Simulation summary

Q: What does r²SCAN give for NiCu14Au (Amm2)?
A: The N_3d(EF) of Ni in states/(eV·Ni atom) is 0.76, the N_3d(EF) of Cu in states/(eV·Cu atom) is 0.11 and the N_5d(EF) of Au in states/(eV·Au atom) is 0.097.

Task: estimate the r²SCAN result for CaYCuGa (F-43m).
Answer: N_3d(EF) of Ca in states/(eV·Ca atom) 0.38, N_4d(EF) of Y in states/(eV·Y atom) 0.76, N_3d(EF) of Cu in states/(eV·Cu atom) 0.15, N_4s(EF) of Ga in states/(eV·Ga atom) 0.023 and N_4p(EF) of Ga in states/(eV·Ga atom) 0.84